Computed values

| formula | symmetry | theory | result |
|---|---|---|---|
| Cs₂ZrSeCl₄ | P4mm | r2SCAN, of the electrons alone, at long wavelengths | n 1.809; n_max − n_min 0.477 |
| RbMg₂InCl₆ | Fm3̄m | HSE06+D3 | calculated energy band gap 4.81 eV |
| RbSbClF₃ | I4̄2m | r2SCAN meta-GGA | cell volume per atom 21.8 Å3/atom |
| PdSnS | Pca21 | r2SCAN+rVV10 | D_calc 7.36 g/cm^3; energy above the convex hull of competing phases -32 meV per atom; cohesive energy 4.23 eV/atom |